Compound	System	Theory	Remark	Result
a-In-Zn-O (cation ratio In:Zn = 5:1)	O atom (bonded to 3 In; 3.97 Å from the defect) at an O vacancy (charge +2; the missing O was bonded to 3 In and 1 Zn; nearest metals Zn at 1.3 Å, In at 2.3 Å, In at 2.4 Å, In at 2.9 Å and Zn at 3.2 Å)	LAK on r2SCAN geometries	such values missed their lab check; a learned potential made the glass; includes a lasting rearrangement of the glass	oxygen-17 quadrupolar coupling C_Q 4.61 MHz
amorphous Ga-Zn oxide (Ga:Zn = 1:5)	O atom (bonded to 1 Ga and 3 Zn; to 1 Ga and 2 Zn without the defect; 3.08 Å from the defect) at interstitial H (charge -1; as H on metal; nearest metals Zn at 1.5 Å, Zn at 2.0 Å, Zn at 2.7 Å, Zn at 2.8 Å and Zn at 3.0 Å)	HSE06 on r2SCAN geometries	such values missed their lab check; a learned potential made the glass; usually not the lowest form at this charge	oxygen-17 quadrupolar coupling C_Q 3.88 MHz
a-In-Zn-O (cation ratio In:Zn = 2:1)	O atom (bonded to 2 In and 2 Zn; 3.15 Å from the defect) at interstitial H (charge -1; as H on metal; nearest metals Zn at 1.7 Å, In at 2.0 Å, Zn at 2.5 Å, In at 3.1 Å and In at 3.3 Å)	r²SCAN	such values missed their lab check; a learned potential made the glass; usually not the lowest form at this charge; includes a lasting rearrangement of the glass	oxygen-17 quadrupolar coupling C_Q 2.50 MHz; quadrupole asymmetry parameter η 0.19
a-In–Ga–Zn–O with cation ratio In:Ga:Zn = 5:1:6	O atom (bonded to 2 In and 1 Zn; 1.50 Å from the defect) at interstitial H (charge +1; as a hydroxyl; nearest metals In at 2.4 Å, Zn at 2.5 Å, In at 2.6 Å, In at 2.7 Å and In at 3.0 Å)	LAK on r2SCAN geometries	such values missed their lab check; a learned potential made the glass	oxygen-17 quadrupolar coupling C_Q 2.19 MHz